Simulation summary

surface reaction AlH(CH3)2Br* + TiBr3* → Al(CH3)2Br* + TiHBr3* on the Al-terminated γ-TiAl(110) surface / harmonic transition-state theory on optB88-vdW//rev-vdW-DF2 (remark: the same calculation in rev-vdW-DF2 missed its lab check on barriers; a bond is so stretched that an adsorbate may be little more than its pieces; close to its periodic image, so may depend on the cell's size; the barrier may be far too high, as the path may not begin at the reactant's lowest pose; only an estimate, as no saddle converged) / log10 of the forward rate constant in site⁻¹ s⁻¹ at 200 °C and unit coverages 7.8 / log10 of the forward rate constant in site⁻¹ s⁻¹ at 300 °C and unit coverages 8.6 / log10 of the forward rate constant in site⁻¹ s⁻¹ at 400 °C and unit coverages 9.2
single W adatom on 1 ML pseudomorphic Ru/Rh(111) / transition-state theory on PBEsol (remark: not checked against measurements; the added element's arrangement is assumed) / adatom hop rate per path along the easy diffusion direction at 25 °C 970 s⁻¹ / adatom hop rate per path along the easy diffusion direction at 100 °C 74000 s⁻¹ / adatom hop rate per path along the easy diffusion direction at 250 °C 1e+07 s⁻¹ / adatom hop rate per path along the easy diffusion direction at 400 °C 1.6e+08 s⁻¹
Si (Fd-3m), Si primary knock-on atom (PKA), PKA coordinated by 4 Si, 144-atom supercell, 0 K, recoil direction [0.84 -0.49 -1], 15° from the direction to a bonded neighbor, impact parameter 0.6 Å with the Si atom 2.3 Å ahead / r2SCAN molecular dynamics / greatest distance of the primary recoil atom from its original site for an initial kinetic energy of 6.91 eV 0.81 Å / greatest distance of the primary recoil atom from its original site for an initial kinetic energy of 8.29 eV 0.88 Å / greatest distance of the primary recoil atom from its original site for an initial kinetic energy of 9.95 eV 0.97 Å / greatest distance of the primary recoil atom from its original site for an initial kinetic energy of 11.9 eV 1.15 Å / greatest distance of the primary recoil atom from its original site for an initial kinetic energy of 13.1 eV 1.32 Å / greatest distance of the primary recoil atom from its original site for an initial kinetic energy of 14.3 eV 1.57 Å
gaseous AlMe(NCO), name: (isocyanato)(methyl)aluminium / ωB97X-D3(BJ) / distance between the central Al atom and a coordinating C atom 1.961 Å / aluminum–nitrogen distance 1.794 Å / C–Al–N angle 115 deg
the aqueous conversion of [Zn(NH3)3(H2O)3]²⁺ (distorted octahedral, singlet) to [Zn(NH3)3(H2O)]²⁺ (tetrahedral, singlet), balanced by liquid water / r2SCAN-D4/SMD//B3LYP-D4 with no outer waters (remark: not checked against measurements) / standard Gibbs free energy change at 25 °C -15.9 kJ mol⁻¹
C2H4* + O* → CH2CH* + OH* on Cu(111) / harmonic transition-state theory on optB88-vdW//rev-vdW-DF2 (remark: the same calculation in rev-vdW-DF2 missed its lab check on barriers) / log10 of the forward rate constant in site⁻¹ s⁻¹ at 200 °C and unit coverages 2.6 / log10 of the forward rate constant in site⁻¹ s⁻¹ at 300 °C and unit coverages 4.3 / log10 of the forward rate constant in site⁻¹ s⁻¹ at 400 °C and unit coverages 5.5 / log10 of the site-normalized backward rate constant in s⁻¹ at unit coverages, 300 °C 5.8
α-SnO (P4/nmm), Ru on Sn's site, with the pure elements as reservoirs / HSE06 (remark: an unsure finite-size correction; a hybrid suits this metal reservoir poorly; not checked against measurements) / formation energy (EF = Eg/2) 2.39 eV / most stable charge state with the Fermi level at midgap 0.00 e / formation energy (charge 0, Fermi level at VBM) 2.39 eV
gaseous Ti(NCO)4, name: tetrakis(isocyanato)titanium / ωB97M-V without VV10//ωB97X-D3(BJ) (remark: not checked against measurements) / average static electronic dipole polarizability 21.1 Å3
CoSi2 (Fm-3m), (110) surface / r2SCAN+rVV10//rev-vdW-DF2 (remark: not checked against measurements) / surface formation energy 2.18 J/m^2
bixbyite In2O3 (Ia-3), diffusion of interstitial aluminum, path: the lowest for long-range travel, charge +3 / HSE06 (remark: not checked against measurements) / minimum eigenvalue of ΔPij = Pij(saddle) − ⟨Pij(ground state)⟩, averaged over orientations, P being the elastic dipole tensor (positive for expansion) -12.8 eV / second-largest eigenvalue of the migration dipole tensor P_sad − ⟨Pgs⟩, ground state averaged over its orientations, positive sign for dilation 0.2 eV / max. principal value of the migration dipole tensor, transition state minus orientational average of the ground state (> 0 for expansion) 1.1 eV
gas-phase reaction Rh(EtCp)(CO)2 → Rh(CO)2 + EtCp / ωB97M-V//PBE0-D3(BJ) (remark: not checked against measurements; unsure, as CCSD(T) disagrees) / ΔH_298K of reaction 363.6 kJ mol⁻¹
amorphous InGaZnO4 with a low mass density of 5.24 g cm⁻³, Ga atom (neighbours O at 1.81, 1.84, 1.85 and 1.94 Å; nearest metal Zn at 2.93 Å), pristine, quenched model 7 / r2SCAN ΔSCF (remark: not checked against measurements; a learned potential made the glass) / Ga 2p core-level shift (CLS) from the mean Ga binding energy in the pristine film 0.07 eV
InN, interstitial tantalum / HSE06 + a hydrogenic model with r2SCAN's band mass (remark: an unsure finite-size correction; a lower state may be missing; spin-orbit coupling matters here, and is left out; less sure for a partly filled d or f shell; the guest may have taken a host atom's site; this method missed its lab check) / (+5/+4) level relative to the valence band maximum 0.55 eV / (+5/+4) level's depth below the conduction band minimum 0.13 eV
gaseous phosphorus trifluoride (PF3), P atom (bonded to 3 F), one molecule in free space / RPBE ΔSCF on r2SCAN+rVV10 geometries / binding energy Eb of the phosphorus 2p3/2 level with respect to the vacuum level on a scale anchored to one measured peak 141.53 eV / ΔBE(P 2p3/2) vs. gas-phase PH3 (reference P bonded to 3 H) 4.49 eV
orthorhombic antipolar Hf0.5Zr0.5O2 (space group No. 61, Pbca) containing scandium on 6.25% and tantalum on 6.25% of its cation sites, zero external stress, random alloy modelled by one Hf14Zr14Sc2Ta2O64 SQS / r2SCAN+rVV10 / average Bader charge of Sc 2.14 e / average Bader charge of Hf 2.73 e / average Bader charge of Zr 2.69 e / average Bader charge of Ta 3.04 e / average Bader charge of O -1.35 e
AlN (P63mc), ordered alloy with Fe substituting for 1 of 8 Al atoms, wurtzite-type, modeled with an uncharged Al7FeN8 cell in space group P3m1 / PBEsol / mean a-axis lattice parameter in terms of the host cell 3.125 Å / mean c lattice constant per host cell 5.012 Å
amorphous In-Ga-Zn oxide (In:Ga:Zn = 3:1:2), O atom (bonded to 1 Ga and 3 Zn; 3.47 Å from the defect) at an O vacancy holding two H (charge 0; as two H on metals; the missing O was bonded to 2 In, 1 Ga and 1 Zn; nearest metals In at 2.1 Å, In at 2.1 Å, Ga at 2.3 Å, Zn at 2.8 Å and Ga at 3.3 Å) / r2SCAN (remark: such values missed their lab check; a learned potential made the glass; includes a lasting rearrangement of the glass) / oxygen-17 quadrupolar coupling C_Q -2.71 MHz / EFG asymmetry parameter η 0.70
amorphous SiO2 with 4.1×10¹⁴ OH/cm², reaction O-H* + MoO2Br2 → O-MoO2Br* + HBr at a full inhibitor layer of acetic acid (bound by AcOH + OH* → C2H3O2* + H2O; 3.4 per nm²), less one molecule per cell,, 1.45 nm² periodic slab, gas held at 10 Pa / transition-state theory on ωB97M-V//r2SCAN+rVV10 (remark: not checked against measurements; one patch of a glass that a learned potential made; the slab has a lower form; with estimated vibrations) / log10(r_net / s⁻¹) per site at 250 °C, competing reactions neglected -1.7 / log10(r_net / s⁻¹) per site at 400 °C, competing reactions neglected -1.5 / log10(r_net / s⁻¹) per site at 550 °C, competing reactions neglected -1.3
F-43m InP containing 3.1×10²⁰ cm⁻³ of Sn_In defects (1.56% of In sites), ordered doping with neutral centers, lattice parameters constrained to undoped r2SCAN+rVV10 values, excluding spin-orbit coupling / LAK on r2SCAN geometries (remark: the same calculation in HSE06 missed its lab check) / theoretical doping-induced change in the separation of the host-like conduction and valence band edges -0.058 eV
adsorption structure of O3 on bare, non-hydroxylated m-ZrO2(-111), undissociated, 0.75 molecules/nm² / r2SCAN+rVV10 / E_def,surf 2.06 eV / E(adsorbate in adsorbed geometry) − E(relaxed free adsorbate) 1.16 eV / ΔE_int of the deformed adsorbate and slab -4.43 eV / ΔEc,nl on adsorption (nonlocal dispersion term) -0.32 eV / ΔZPE_ads 0.06 eV / largest harmonic wavenumber of the adsorbed species 928 cm^-1
beta-Si3N4 (P63/m), titanium at the silicon position, charge -2, spin 1, about Cs symmetry, nucleus: Si with 4 N at 1.67 to 1.76 Å, 3.32 Å from the atom with the most spin, mean of 2 alike / r2SCAN on HSE06 geometries (remark: the isotropic part lacks core polarization) / isotropic HFCC of ²⁹Si -16.3 MHz / ²⁹Si anisotropic hyperfine parameter b (with A∥ = a + 2b) -0.50 MHz
4H-SiC, sodium at the silicon position, Wyckoff 2a site, 4-fold coordinated by C, mean neighbour distance 1.88 Å / r2SCAN (remark: this charge state isn't settled) / QTAIM charge of the Na atom with the defect in the +1 charge state 0.80 e
reaction PhEt* + O* → cyclo[C(CH2CH2)CHCHCHCHCH]* + OH* on Ru(10-15), PhEt: ethylbenzene / rev-vdW-DF2 (remark: not checked against measurements) / ΔE_rxn (species adsorbed separately) 0.04 eV
wurtzite AlN with Hf replacing Al at the 180° domain wall on (21-30), inversion domain boundary (IDB*) stepping via migration of its kinks, kink spacing 2½ cells, -2% biaxial strain normal to the polar axis, q = +1, 81 Å² of wall per defect / r2SCAN+rVV10 / shortest Hf bond length at the most stable site at the domain wall 1.98 Å / net Bader charge of Hf at its preferred position at the wall 2.33 e / shortest Hf bond length in the preferred domain 2.00 Å / QB(Hf), lower-energy domain 2.32 e
dissociative ionization of gaseous HfCl3(OCH2CF3) by electron impact to give HfCl3, rearranged OCH2CF3⁺ and 2 outgoing electrons / ωB97M-V//ωB97X-D3(BJ) (remark: not checked against measurements) / thermochemical threshold Eth(0 K) 13.16 eV
the aqueous reaction H2O + SiF3(OS(O)2(OH)) → H2SO4 + SiF3(OH), undissociated molecules at 1 mol/L in pure water, no explicit solvent / r2SCAN-D4/SMD//B3LYP-D4 (remark: checked against only a few measurements) / ΔG at 25 °C -49.1 kJ mol⁻¹
gas-phase reaction cyclo[CH(SiH3)CHCHCHCH] → CpH + SiH2 / PBE0-D3(BJ) (remark: the same calculation in ωB97M-V missed its lab check on main-group barriers) / enthalpy of activation at 298 K for a single step 268.8 kJ mol⁻¹ / entropy change on activation at 298 K and 1 bar, one step 17 J/(mol K)
bilayer α-In2Se3 with AcBbA BcCaB stacking (tetrahedral sides facing each other), stacking sequence read from the bottom up, capital letters denote anions / LDA (remark: not checked against measurements; a layer's own planes slip at some shifts, so it may keep its form only by symmetry) / interlayer separation measured between the facing planes of atoms 2.892 Å / dipole potential step (upper vacuum relative to lower vacuum) -13.7 mV / wavenumber of the rigid-layer shear mode 13.0 cm^-1 / layer-breathing mode (LBM) frequency for rigid layers 22.4 cm^-1 / electrostatic potential offset Δφ of the upper layer relative to the lower (averaged over atomic positions) -15.4 mV
Ge in place of one Mo atom 4.6 Å below the Mo(100) surface / RPBE on rescaled rev-vdW-DF2 geometries (remark: the same calculation in rev-vdW-DF2 missed its lab check on pure metals) / energy to replace one molybdenum atom with germanium using the elemental solids as reservoirs 0.47 eV
adsorbed atomic Si on Al-terminated RuAl(100) / rev-vdW-DF2 / Bader charge on the adsorbate (net) -1.57 e / adsorption-induced work function change at a coverage of one adsorbate per 1.07 nm² 0.64 eV / highest-frequency harmonic mode of the adsorbate 251 cm^-1
rock salt Ga0.75Sc0.25N with compensating vacancies on 2.08% of the cation sites and compensating vacancies on 2.08% of the N sites, zero external stress, random alloy modelled by one Ga35Sc12N47 SQS / PBEsol (remark: the same calculation in r2SCAN+rVV10 missed its lab check) / total energy relative to the wurtzite structure 365.5 meV per formula unit
P42/nmc HfO2 containing 12.5 cation% La, 6.25 cation% Ge and compensating vacancies on 3.12% of O sites, zero external stress, random alloy modelled by one Hf26La4Ge2O62 SQS / HSE06 (remark: not checked against measurements; the tetragonal cell is distorted, and is tetragonal only on average) / mean optical dielectric constant 4.32